DFT results

bare W(110) versus β-Si3N4(0001) with 6.0 OH and 6.0 NH per nm², initial uptake of tetrakis(dimethylamido)hafnium after the inhibitor 3-hexyne (100 Pa; a full layer wherever it stays), precursor at 10 Pa by transition-state theory on rev-vdW-DF2//r²SCAN+rVV10 (no better than guessing on published processes) (remark: this method missed its lab check on sticking probabilities; first steps on ideal surfaces, not a film's selectivity; the slab has a lower form; this approach missed its lab check on selectivity; uptake on W(110) is rough) → log10 of the uptake rate on W(110) over that on hydroxylated Si3N4 (150 °C) -23.7, log10 of the uptake rate on W(110) over that on hydroxylated Si3N4 (250 °C) -21.2, log10 of the uptake rate on W(110) over that on hydroxylated Si3N4 (350 °C) -19.2